monoclinic Al$_{4}$SnSe$_{7}$ (Pc), Se$_{\mathrm{i}}$ center; r²SCAN+rVV10 with HSE06 band edges; no. of unpaired e⁻ (charge +2) 0.00; no. of unpaired e⁻ (charge 0) 0.00; no. of unpaired e⁻ (charge -1) 1; no. of unpaired e⁻ (charge -2) 0.00
RbCdCl3 (Pnma), Rb vacancy; r²SCAN+rVV10 with HSE06 band edges (remark: further charges may be stable); no. of unpaired e⁻ (charge 0) 1; no. of unpaired e⁻ (charge -1) 0.00
high-temperature La$_{2}$WO$_{6}$, C$_{\mathrm{O}}$ center, site 4b at 0.24 0.8 0.23; r²SCAN with HSE06 band edges; no. of unpaired e⁻ (charge +4) 0.00; no. of unpaired e⁻ (charge +2) 0.00; no. of unpaired e⁻ (charge +1) 1; no. of unpaired e⁻ (charge 0) 0.00; no. of unpaired e⁻ (charge -2) 0.00
tetragonal Cd$_{3}$BeS$_{4}$ (I-42m), S$_{\mathrm{i}}$ center; r²SCAN with HSE06 band edges; no. of unpaired e⁻ (charge +2) 0.00; no. of unpaired e⁻ (charge +1) 1; no. of unpaired e⁻ (charge 0) 0.00
stannite Ag$_{2}$CdGeSe$_{4}$, Co$_{\mathrm{Ge}}$ center; r²SCAN+rVV10 with HSE06 band edges; no. of unpaired e⁻ (charge +1) 2; no. of unpaired e⁻ (charge 0) 3; no. of unpaired e⁻ (charge -1) 4
wurtzite GaN (P63mc), Cr on Ga's site; r²SCAN with HSE06 band edges; no. of unpaired e⁻ (charge +3) 0.00; no. of unpaired e⁻ (charge +2) 1; no. of unpaired e⁻ (charge +1) 2; no. of unpaired e⁻ (charge 0) 3
orthorhombic LiTaO$_{3}$ (Pnma), W$_{\mathrm{Ta}}$ center; r²SCAN with HSE06 band edges; no. of unpaired e⁻ (charge +1) 0.00; no. of unpaired e⁻ (charge 0) 1; no. of unpaired e⁻ (charge -1) 2
CuAlTeSe (Cc), Si on Al's site; r²SCAN with HSE06 band edges; no. of unpaired e⁻ (charge +1) 0.00; no. of unpaired e⁻ (charge 0) 1; no. of unpaired e⁻ (charge -1) 0.00
tetragonal Li$_{2}$CaGeO$_{4}$ (I-42m), Al$_{\mathrm{Ge}}$ center; r²SCAN with HSE06 band edges; no. of unpaired e⁻ (charge +1) 0.00; no. of unpaired e⁻ (charge 0) 1; no. of unpaired e⁻ (charge -1) 0.00
monoclinic HfO2 (P21/c), Mg on Hf's site; r²SCAN with HSE06 band edges (remark: further charges may be stable); no. of unpaired e⁻ (charge 0) 0.00; no. of unpaired e⁻ (charge -1) 1; no. of unpaired e⁻ (charge -2) 0.00
trigonal ordered ZnSe$_{0.5}$S$_{0.5}$ (P3m1), Mn$_{\mathrm{Zn}}$ center, site 1b at 1/3 2/3 0.48; r²SCAN with HSE06 band edges; no. of unpaired e⁻ (charge 0) 5
Zn2TeSe (P-4m2), Ni on Zn's site; r²SCAN+rVV10 with HSE06 band edges; no. of unpaired e⁻ (charge 0) 2; no. of unpaired e⁻ (charge -1) 1
enstatite (MgSiO$_{3}$), Al$_{\mathrm{Si}}$ center, site 8c at 0.2 0.03 0.84; r²SCAN with HSE06 band edges; no. of unpaired e⁻ (charge 0) 1; no. of unpaired e⁻ (charge -1) 0.00
MgMoN2 (P63/mmc), O on N's site; r²SCAN with HSE06 band edges (remark: further charges may be stable); no. of unpaired e⁻ (charge +1) 0.00; no. of unpaired e⁻ (charge 0) 1
orthorhombic BaYAgSe$_{3}$ (Cmcm), Fe$_{\mathrm{Y}}$ center; r²SCAN+rVV10 with HSE06 band edges; no. of unpaired e⁻ (charge 0) 5; no. of unpaired e⁻ (charge -1) 4
cubic Zn$_{3}$BeTe$_{4}$ (P-43m), Cr$_{\mathrm{Zn}}$ center; r²SCAN+rVV10 with HSE06 band edges; no. of unpaired e⁻ (charge +1) 3; no. of unpaired e⁻ (charge 0) 4; no. of unpaired e⁻ (charge -1) 5
LiBaAs (P-6m2), Ge on As's site; r²SCAN+rVV10 with HSE06 band edges; no. of unpaired e⁻ (charge +1) 2; no. of unpaired e⁻ (charge 0) 1; no. of unpaired e⁻ (charge -1) 0.00
cubic BiCoSe (P2$_{1}$3), O$_{\mathrm{Se}}$ center; r²SCAN with HSE06 band edges; no. of unpaired e⁻ (charge +1) 1; no. of unpaired e⁻ (charge 0) 0.00
chalcopyrite BeGeAs$_{2}$, V$_{\mathrm{Be}}$ center; r²SCAN with HSE06 band edges (remark: further charges may be stable); no. of unpaired e⁻ (charge -1) 1; no. of unpaired e⁻ (charge -2) 0.00
tetragonal BeSnP$_{2}$ (I-42d), Cr$_{\mathrm{Sn}}$ center; r²SCAN with HSE06 band edges (remark: further charges may be stable); no. of unpaired e⁻ (charge 0) 2; no. of unpaired e⁻ (charge -1) 3
CsBiF6 (R-3), interstitial F; r²SCAN with HSE06 band edges; no. of unpaired e⁻ (charge +1) 0.00; no. of unpaired e⁻ (charge 0) 1; no. of unpaired e⁻ (charge -1) 0.00
tetragonal Ba$_{2}$MgSi$_{2}$O$_{7}$, V$_{\mathrm{O}}$ center, site 4e at 0.36 0.86 0.75; r²SCAN with HSE06 band edges (remark: further charges may be stable; From another starting structure this defect rearranged the whole cell, so a lower form exists, its energies are upper limits, and its levels may be wrong); no. of unpaired e⁻ (charge +2) 0.00; no. of unpaired e⁻ (charge +1) 1; no. of unpaired e⁻ (charge 0) 0.00
cubic TaRuAs (F-43m), V$_{\mathrm{Ta}}$ center; r²SCAN with HSE06 band edges; no. of unpaired e⁻ (charge +1) 0.00; no. of unpaired e⁻ (charge 0) 1; no. of unpaired e⁻ (charge -1) 2; no. of unpaired e⁻ (charge -2) 3; no. of unpaired e⁻ (charge -3) 2
Ca2SiSe4 (Pnma), Li on Ca's site, site 4c at 0.23 0.25 0.48; r²SCAN+rVV10 with HSE06 band edges (remark: further charges may be stable); no. of unpaired e⁻ (charge 0) 1; no. of unpaired e⁻ (charge -1) 0.00